{"formula": "Mo adatom at a close-packed Rh(100) step", "xc": "transition-state theory on PBEsol", "remark": "the same calculation in r2SCAN+rVV10 missed its lab check on barriers", "rate per path of descending the step by a hop (25 °C) [s⁻¹]": 4.9e-21, "rate per path of descending the step by a hop (100 °C) [s⁻¹]": 1.9e-14, "rate per path of descending the step by a hop (250 °C) [s⁻¹]": 6.1e-07, "rate per path of descending the step by a hop (400 °C) [s⁻¹]": 0.0090}
{"formula": "a single Ir adatom at a B step (with a triangular microfacet) of Ru(0001)", "xc": "transition-state theory on r²SCAN+rVV10 with PBEsol's prefactor", "remark": "this method missed its lab check on barriers; the program warned about an electronic state; the slab's magnetism may be an artefact", "rate per path of descending the step by a hop (25 °C) [s⁻¹]": 20000, "rate per path of descending the step by a hop (100 °C) [s⁻¹]": 800000, "rate per path of descending the step by a hop (250 °C) [s⁻¹]": 5.3e+07, "rate per path of descending the step by a hop (400 °C) [s⁻¹]": 5.5e+08}
{"formula": "W adatom at a close-packed step edge on W(110)", "xc": "transition-state theory on RPBE with r²SCAN+rVV10's prefactor", "remark": "the same calculation in r2SCAN+rVV10 missed its lab check on barriers", "rate per path of descending the step by a hop (25 °C) [s⁻¹]": 1.7e-23, "rate per path of descending the step by a hop (100 °C) [s⁻¹]": 2.1e-16, "rate per path of descending the step by a hop (250 °C) [s⁻¹]": 2.6e-08, "rate per path of descending the step by a hop (400 °C) [s⁻¹]": 0.00078}
{"formula": "lone Ru adatom on stepped Ir(111) at the B step (triangular microfacet)", "xc": "transition-state theory on PBEsol with r²SCAN+rVV10's prefactor", "remark": "the same calculation in r2SCAN+rVV10 missed its lab check on barriers; functionals disagree on its spin", "rate per path of descending the step by a hop (25 °C) [s⁻¹]": 2.8e+06, "rate per path of descending the step by a hop (100 °C) [s⁻¹]": 4.1e+07, "rate per path of descending the step by a hop (250 °C) [s⁻¹]": 8.7e+08, "rate per path of descending the step by a hop (400 °C) [s⁻¹]": 4.7e+09}
{"formula": "Cu/Cu(111), single adatom at an A-type step with alternating Cu and W edge atoms", "xc": "transition-state theory on RPBE with PBEsol's prefactor", "remark": "the same calculation in r2SCAN+rVV10 missed its lab check on barriers; the slab's magnetism may be an artefact; the added element's arrangement is assumed", "rate per path of descending the step by a hop (25 °C) [s⁻¹]": 8.8e+08, "rate per path of descending the step by a hop (100 °C) [s⁻¹]": 4.3e+09, "rate per path of descending the step by a hop (250 °C) [s⁻¹]": 2.7e+10, "rate per path of descending the step by a hop (400 °C) [s⁻¹]": 7.3e+10}
{"formula": "W adatom at a close-packed Ag(100) step", "xc": "transition-state theory on RPBE with r²SCAN+rVV10's prefactor", "remark": "the same calculation in r2SCAN+rVV10 missed its lab check on barriers; the adatom is metastable, as it's lower once it enters or rearranges the surface", "rate per path of descending the step by a hop (25 °C) [s⁻¹]": 0.34, "rate per path of descending the step by a hop (100 °C) [s⁻¹]": 130, "rate per path of descending the step by a hop (250 °C) [s⁻¹]": 120000, "rate per path of descending the step by a hop (400 °C) [s⁻¹]": 5.1e+06}
{"formula": "lone Cu adatom on stepped Al(111) at the B step (triangular microfacet)", "xc": "transition-state theory on PBEsol with r²SCAN+rVV10's prefactor", "remark": "the same calculation in r2SCAN+rVV10 missed its lab check on barriers", "rate per path of descending the step by a hop (25 °C) [s⁻¹]": 970000, "rate per path of descending the step by a hop (100 °C) [s⁻¹]": 1.9e+07, "rate per path of descending the step by a hop (250 °C) [s⁻¹]": 5.8e+08, "rate per path of descending the step by a hop (400 °C) [s⁻¹]": 3.8e+09}
{"formula": "lone Cu adatom on stepped Au(111) at the B step (triangular microfacet)", "xc": "transition-state theory on r²SCAN+rVV10", "remark": "this method missed its lab check on barriers", "rate per path of descending the step by a hop (25 °C) [s⁻¹]": 160000, "rate per path of descending the step by a hop (100 °C) [s⁻¹]": 4.5e+06, "rate per path of descending the step by a hop (250 °C) [s⁻¹]": 2.1e+08, "rate per path of descending the step by a hop (400 °C) [s⁻¹]": 1.7e+09}
{"formula": "Cu adatom at a close-packed Ta(110) step", "xc": "transition-state theory on RPBE with PBEsol's prefactor", "remark": "the same calculation in r2SCAN+rVV10 missed its lab check on barriers", "rate per path of descending the step by a hop (25 °C) [s⁻¹]": 7500, "rate per path of descending the step by a hop (100 °C) [s⁻¹]": 360000, "rate per path of descending the step by a hop (250 °C) [s⁻¹]": 2.9e+07, "rate per path of descending the step by a hop (400 °C) [s⁻¹]": 3.3e+08}
{"formula": "lone Ru adatom on stepped Ni(111) at the B step (triangular microfacet)", "xc": "transition-state theory on r²SCAN+rVV10 with RPBE's prefactor", "remark": "this method missed its lab check on barriers; the adatom is metastable, as it's lower once it enters or rearranges the surface", "rate per path of descending the step by a hop (25 °C) [s⁻¹]": 0.63, "rate per path of descending the step by a hop (100 °C) [s⁻¹]": 200, "rate per path of descending the step by a hop (250 °C) [s⁻¹]": 140000, "rate per path of descending the step by a hop (400 °C) [s⁻¹]": 5.2e+06}
{"formula": "single Mo adatom at an Ni-substituted close-packed step of Mo(110), with every second edge atom replaced by Ni", "xc": "transition-state theory on PBEsol", "remark": "the same calculation in r2SCAN+rVV10 missed its lab check on barriers; the adatom is metastable, as it's lower once it enters or rearranges the surface; the added element's arrangement is assumed; the prefactor is assumed, and may be tenfold off", "rate per path of descending the step by a hop (25 °C) [s⁻¹]": 3.2e-09, "rate per path of descending the step by a hop (100 °C) [s⁻¹]": 4.9e-05, "rate per path of descending the step by a hop (250 °C) [s⁻¹]": 2.9, "rate per path of descending the step by a hop (400 °C) [s⁻¹]": 1300}
{"formula": "lone Co adatom on stepped Pt(111) at the B step (triangular microfacet)", "xc": "transition-state theory on RPBE with PBEsol's prefactor", "remark": "the same calculation in r2SCAN+rVV10 missed its lab check on barriers", "rate per path of descending the step by a hop (25 °C) [s⁻¹]": 290000, "rate per path of descending the step by a hop (100 °C) [s⁻¹]": 7.5e+06, "rate per path of descending the step by a hop (250 °C) [s⁻¹]": 3e+08, "rate per path of descending the step by a hop (400 °C) [s⁻¹]": 2.3e+09}
{"formula": "single Ru adatom at an A step (with a square microfacet) of Co(0001)", "xc": "transition-state theory on RPBE", "remark": "the same calculation in r2SCAN+rVV10 missed its lab check on barriers", "rate per path of descending the step by a hop (25 °C) [s⁻¹]": 0.57, "rate per path of descending the step by a hop (100 °C) [s⁻¹]": 190, "rate per path of descending the step by a hop (250 °C) [s⁻¹]": 140000, "rate per path of descending the step by a hop (400 °C) [s⁻¹]": 5.3e+06}
{"formula": "a single Pd adatom at an A step (with a square microfacet) of Pd(111)", "xc": "transition-state theory on PBEsol", "remark": "the same calculation in r2SCAN+rVV10 missed its lab check on barriers", "rate per path of descending the step by a hop (25 °C) [s⁻¹]": 9.7, "rate per path of descending the step by a hop (100 °C) [s⁻¹]": 1800, "rate per path of descending the step by a hop (250 °C) [s⁻¹]": 720000, "rate per path of descending the step by a hop (400 °C) [s⁻¹]": 2e+07}